| Crystal | Symmetry | Case | Theory | Lowest optical phonon at the zone centre (negative if imaginary) [cm⁻¹] |
|---|---|---|---|---|
| Sc2GaN3 | P-3m1 | -2.25% biaxial strain in the (0001) plane, other dimensions held | GGA-PBE | 123.9 |
| As4 B1 In4 P1 | I4mm | - | GFN1-xTB (tight binding) | -556.5 |
| O6 Pb1 Sr1 Zr2 | Fm-3m | - | SevenNet-0 (machine-learned potential) | -173.3 |
| Ge1 Pb1 Si14 | P-42m | - | PET-MAD-S 1.6 (machine-learned potential) | 71.26 |